Simulation summary

When the oxygen-oxygen pair (O_i–O_i) in c-In2O3 (charge +1, spin 1/2, about C1 symmetry, nucleus: In with 6 O at 2.13 to 2.24 Å, 4.89 Å from the atom with the most spin) is calculated with HSE06, the quadrupole coupling eQVzz/h of ¹¹⁵In is -82.3 MHz, the field-gradient asymmetry η is 0.80 and the net spin on the atom (in its Voronoi cell) is 0.000 electrons.